Calculated properties

Q: What does PBE give for SnGeSi2O8 (P1)?
A: The formation energy is -2.06 eV per atom.